Within MACE-MPA-0 (machine-learned potential), Ni$_{2}$Zr$_{2}$GeSb (#122) is found to have a ΔE$_{f}$ of -0.75 eV per atom.